First-principles data

Formula	Symmetry	Case	Method	Remark	Result
baddeleyite-type HfO$_2$	-	N replacing O paired with an interstitial Cu atom, lowest-energy structure taken separately for each charge	HSE06	the supercell may bias an open shell's anisotropy; not checked against measurements	E$_f$(strained) − E$_f$(unstrained) for q = +1 at E$_F$ = E$_{VBM}$, hydrostatic ΔV/V$_0$ = -1.5% 139 meV; E$_f$(strained) − E$_f$(unstrained) for q = +1 at E$_F$ = E$_{VBM}$, hydrostatic ΔV/V$_0$ = +1.5% -151 meV; strain-induced shift in formation energy under -2% in-plane biaxial strain on (001), q = +1, E$_F$ = E$_{VBM}$ 334 meV; strain-induced shift in formation energy under +2% in-plane biaxial strain on (001), q = +1, E$_F$ = E$_{VBM}$ -316 meV; strain-induced shift in formation energy for charge state q = +1 with E$_F$ at the valence band maximum, uniaxial stress along [100], ε = -1% 70 meV; strain-induced shift in formation energy for charge state q = +1 with E$_F$ at the valence band maximum, uniaxial stress along [100], ε = +1% -73 meV
4H-SiC	-	Cr replacing Si, lowest-energy structure taken separately for each charge	HSE06	not checked against measurements	E$_f$(strained) − E$_f$(unstrained) for q = -1 at E$_F$ = E$_{VBM}$, hydrostatic ΔV/V$_0$ = -1.5% 112 meV; E$_f$(strained) − E$_f$(unstrained) for q = -1 at E$_F$ = E$_{VBM}$, hydrostatic ΔV/V$_0$ = +1.5% -110 meV; strain-induced shift in formation energy under -2% in-plane biaxial strain on (001), q = -1, E$_F$ = E$_{VBM}$ 246 meV; strain-induced shift in formation energy under +2% in-plane biaxial strain on (001), q = -1, E$_F$ = E$_{VBM}$ -453 meV; ΔE$_{form}$ (-1% strain, uniaxial stress ∥ [100], q = -1, E$_F$ at VBM, most stable orientation) -31 meV; ΔE$_{form}$ (+1% strain, uniaxial stress ∥ [100], q = -1, E$_F$ at VBM, most stable orientation) -140 meV
alpha-Al2O3	R-3c	Cl on O's site next to a vacancy of O, in its lowest form at each charge	HSE06	the supercell may bias an open shell's anisotropy; not checked against measurements	hydrostatic strain-induced shift in formation energy for charge state q = 0 at ΔV/V = -1.5% 333 meV; hydrostatic strain-induced shift in formation energy for charge state q = 0 at ΔV/V = +1.5% -336 meV; E$_{form}$(ε$_{biax}$ = -2%) − E$_{form}$(ε$_{biax}$ = 0), (001) plane, q = 0 628 meV; E$_{form}$(ε$_{biax}$ = +2%) − E$_{form}$(ε$_{biax}$ = 0), (001) plane, q = 0 -736 meV; change in defect formation energy at -1% strain under uniaxial stress along [100] for charge state 0, most favorable orientation 78 meV; change in defect formation energy at +1% strain under uniaxial stress along [100] for charge state 0, most favorable orientation -152 meV
diamond (C)	-	In substitutional, lowest-energy structure taken separately for each charge	HSE06	-	E$_f$(strained) − E$_f$(unstrained) for q = -1 at E$_F$ = E$_{VBM}$, hydrostatic ΔV/V$_0$ = -1.5% 726 meV; E$_f$(strained) − E$_f$(unstrained) for q = -1 at E$_F$ = E$_{VBM}$, hydrostatic ΔV/V$_0$ = +1.5% -709 meV; strain-induced change in formation energy of the defect in charge state -1 with the Fermi level at the valence band maximum, most favourable orientation, (001) biaxial strain of -2% 1565 meV; strain-induced change in formation energy of the defect in charge state -1 with the Fermi level at the valence band maximum, most favourable orientation, (001) biaxial strain of +2% -1909 meV; ΔE$_{form}$ (-1% strain, uniaxial stress ∥ [110], q = -1, E$_F$ at VBM, most stable orientation) 364 meV; ΔE$_{form}$ (+1% strain, uniaxial stress ∥ [110], q = -1, E$_F$ at VBM, most stable orientation) -479 meV
ordered Hf$_{0.5}$Zr$_{0.5}$O$_2$	Pc	interstitial H atom paired with an interstitial H atom, ordered alloy, ground-state structure in each charge state	HSE06	the pair may not be bound; not checked against measurements	E$_f$(strained) − E$_f$(unstrained) for q = +2 at E$_F$ = E$_{VBM}$, hydrostatic ΔV/V$_0$ = -1.5% 86 meV; E$_f$(strained) − E$_f$(unstrained) for q = +2 at E$_F$ = E$_{VBM}$, hydrostatic ΔV/V$_0$ = +1.5% -100 meV; strain-induced shift in formation energy under -2% in-plane biaxial strain on (001), q = +2, E$_F$ = E$_{VBM}$ 165 meV; strain-induced shift in formation energy under +2% in-plane biaxial strain on (001), q = +2, E$_F$ = E$_{VBM}$ -180 meV; strain-induced shift in formation energy for charge state q = +2 with E$_F$ at the valence band maximum, uniaxial stress along [100], ε = -1% 79 meV; strain-induced shift in formation energy for charge state q = +2 with E$_F$ at the valence band maximum, uniaxial stress along [100], ε = +1% -73 meV
zinc-blende SiGe	F-43m	interstitial F next to interstitial O, an ordered alloy, in its lowest form at each charge	HSE06	not checked against measurements	E$_f$(strained) − E$_f$(unstrained) for q = +1 at E$_F$ = E$_{VBM}$, hydrostatic ΔV/V$_0$ = -1.5% 188 meV; E$_f$(strained) − E$_f$(unstrained) for q = +1 at E$_F$ = E$_{VBM}$, hydrostatic ΔV/V$_0$ = +1.5% -185 meV; strain-induced change in formation energy of the defect in charge state +1 with the Fermi level at the valence band maximum, most favourable orientation, (001) biaxial strain of -2% 386 meV; strain-induced change in formation energy of the defect in charge state +1 with the Fermi level at the valence band maximum, most favourable orientation, (001) biaxial strain of +2% -169 meV; ΔE$_{form}$ (-1% strain, uniaxial stress ∥ [110], q = +1, E$_F$ at VBM, most stable orientation) 91 meV; ΔE$_{form}$ (+1% strain, uniaxial stress ∥ [110], q = +1, E$_F$ at VBM, most stable orientation) -80 meV
m-ZrO$_2$	-	S replacing O, lowest-energy structure taken separately for each charge	HSE06	not checked against measurements	E$_f$(strained) − E$_f$(unstrained) for q = +2 at E$_F$ = E$_{VBM}$, hydrostatic ΔV/V$_0$ = -1.5% 124 meV; E$_f$(strained) − E$_f$(unstrained) for q = +2 at E$_F$ = E$_{VBM}$, hydrostatic ΔV/V$_0$ = +1.5% -156 meV; strain-induced shift in formation energy under -2% in-plane biaxial strain on (001), q = +2, E$_F$ = E$_{VBM}$ 305 meV; strain-induced shift in formation energy under +2% in-plane biaxial strain on (001), q = +2, E$_F$ = E$_{VBM}$ -378 meV; strain-induced shift in formation energy for charge state q = +2 with E$_F$ at the valence band maximum, uniaxial stress along [100], ε = -1% 1 meV; strain-induced shift in formation energy for charge state q = +2 with E$_F$ at the valence band maximum, uniaxial stress along [100], ε = +1% -7 meV
Si	-	In substitutional paired with a single vacancy, lowest-energy structure taken separately for each charge	HSE06	-	E$_f$(strained) − E$_f$(unstrained) for q = +1 at E$_F$ = E$_{VBM}$, hydrostatic ΔV/V$_0$ = -1.5% -114 meV; E$_f$(strained) − E$_f$(unstrained) for q = +1 at E$_F$ = E$_{VBM}$, hydrostatic ΔV/V$_0$ = +1.5% 98 meV; strain-induced change in formation energy of the defect in charge state +1 with the Fermi level at the valence band maximum, most favourable orientation, (001) biaxial strain of -2% -150 meV; strain-induced change in formation energy of the defect in charge state +1 with the Fermi level at the valence band maximum, most favourable orientation, (001) biaxial strain of +2% 281 meV; ΔE$_{form}$ (-1% strain, uniaxial stress ∥ [110], q = +1, E$_F$ at VBM, most stable orientation) -15 meV; ΔE$_{form}$ (+1% strain, uniaxial stress ∥ [110], q = +1, E$_F$ at VBM, most stable orientation) 30 meV